DFT results

Task: estimate the r²SCAN result for Fe2ZrSi (Fm-3m).
Answer: shear modulus 126 GPa and Young's modulus (Y) 318 GPa

Q: What does r²SCAN give for Sc<sub>2</sub>Hf<sub>3</sub>N<sub>6</sub> (C2/m)?
A: The shear modulus is 132 GPa and the Young's modulus (Y) is 326 GPa.

Task: estimate the r²SCAN result for GaZrSe (P4/nmm).
Answer: shear modulus 47 GPa and Young's modulus (Y) 123 GPa

Q: What does r²SCAN give for Zr (P63/mmc)?
A: The shear modulus is 28 GPa and the Young's modulus (Y) is 75 GPa.
Experimentally, Zr (hcp, P63/mmc) has a shear modulus of 35 GPa and a Young's modulus of 99 GPa (polycrystal, commercially pure grade 702, may contain Hf).

Task: estimate the r²SCAN result for Zr<sub>2</sub>Au<sub>2</sub>C (P-3m1).
Answer: shear modulus 52 GPa and Young's modulus (Y) 138 GPa

Task: estimate the GGA-PBEsol result for TaVB2 (Cmcm).
Answer: shear modulus 231 GPa and Young's modulus (Y) 551 GPa

Task: estimate the r²SCAN result for Sc<sub>4</sub>ZrC<sub>4</sub> (I4/m).
Answer: shear modulus 77 GPa and Young's modulus (Y) 192 GPa

Q: What does r2SCAN+rVV10 give for HgCd3Se8 (R-3)?
A: The shear modulus is 19 GPa and the Young's modulus (Y) is 50 GPa.

Task: estimate the r²SCAN result for Sc<sub>2</sub>RuAl (Fm-3m).
Answer: shear modulus 46 GPa and Young's modulus (Y) 121 GPa

Task: estimate the r2SCAN+rVV10 result for Cs<sub>2</sub>Ge<sub>2</sub>Se<sub>5</sub> (I-42m).
Answer: shear modulus 8 GPa and Young's modulus (Y) 19 GPa

Task: estimate the r²SCAN result for Nb<sub>5</sub>C<sub>4</sub>N (I4/m).
Answer: shear modulus 199 GPa and Young's modulus (Y) 490 GPa

Task: estimate the r2SCAN+U result for LaBiO3 (R-3m).
Answer: shear modulus 11 GPa and Young's modulus (Y) 30 GPa